DFT results

Calculations on Mn substituting for Co in delafossite PdCoO2 (R-3m) (1 in 7) with r2SCAN yield a density of electronic states g(E) within roughly 0.4 eV on either side of the Fermi level of 0.312 states/eV per atom, a spin polarization P close to the Fermi level of 7.13 %, a M_tot per cell of 3.466 μB and a maximum spin magnetic moment on a single atom of 2.836 μB. Calculations on monoclinic Mo4 N8 Ru1 Ti3 (No. 8) with r2SCAN yield a density of electronic states g(E) within roughly 0.4 eV on either side of the Fermi level of 0.341 states/eV per atom. Calculations on a neutral Sb interstitial in HfZrSbAs (P-3m1) (32-atom cell) with SOGGA11 yield a density of electronic states g(E) within roughly 0.4 eV on either side of the Fermi level of 0.406 states/eV per atom. Calculations on rhombohedral C1 N1 Zr3 (No. 160) with HSE06 (remark: doubtful: the average over energy may be far from the value at the Fermi level itself, and can even change the other way) yield a density of electronic states g(E) within roughly 0.4 eV on either side of the Fermi level of 0.433 states/eV per atom.